Within HISS, a Si dangling bond (backed by two O and one Si) with As in place of the Si near the interface of SiO2 on Si(001) (model 2) (0.9 Å from interface 1 on the amorphous SiO$_2$ side) (remark: one site in one model; shallow levels aren't counted) is found to have a thermodynamically stable charge state across the entire band gap of Si of 0.00 e.